Simulation summary

[r2SCAN meta-GGA] (100)-oriented AlNa3H6 surface (Fm-3m, No. 225), top layer H, then 2 Na, from the bulk band edges: ionization potential = 4.7 eV
[r2SCAN+rVV10 with HSE06 band edges] C28H20Br2HgN8O2 (P-1, No. 2), fluorine dopant on an oxygen site (remark: further charges may be stable): unpaired electrons (charge +1) = 0.00, unpaired electrons (charge 0) = 1
[r2SCAN meta-GGA] (100)-oriented B2 MgDy surface, top layer Dy, then Mg: work function = 2.9 eV
[DD-RSH-CAM] In2Se3 (Imm2, No. 44), magnesium dopant on an indium site (remark: further charges may be stable): transition level above valence band (0/-1) = 0.55 eV, transition level below conduction band (0/-1) = 0.90 eV
[r2SCAN meta-GGA] Co2Mn0.5Ta0.5Al (Fm-3m, No. 225), disordered solid solution: mixing energy = -13.4 meV/atom, interaction parameter = -0.214 eV per shared site, net spin moment = 0.75 μB/atom, density = 8.92 g/cm³, volume above Vegard's law = 0.7 %
[r2SCAN with HSE06 band edges] SrBa2TeO6 (R-3, No. 148), lithium dopant on a strontium site, in the growth environment that most promotes this defect: formation energy with Fermi level at valence band top (charge +1) = 1.09 eV, formation energy with Fermi level at valence band top (charge 0) = 1.18 eV, formation energy with Fermi level at valence band top (charge -1) = 2.23 eV
[HSE06 hybrid DFT] (010)-oriented Sr2Sn(Se4)(OH)6·6H2O surface (P-1, No. 2), top layer H, then a half-occupied layer of O and H, from the bulk band edges: electron affinity = 3.8 eV
[r2SCAN+rVV10 with HSE06 band edges] chalcopyrite SnCdP2, hydrogen interstitial defect, in the growth environment that most promotes this defect (remark: further charges may be stable): formation energy with Fermi level in mid gap = 1.23 eV